When the (100) surface of orthorhombic copper germanium selenide (Imm2) (4.0 Å film) is calculated with DFT (r2SCAN), the ionization potential is 4.94 eV.
We ran r²SCAN+rVV10 on the (010) surface of In3AlGaP5 (Cm) (8.1 Å film) and found that its ionization potential is 5.61 eV.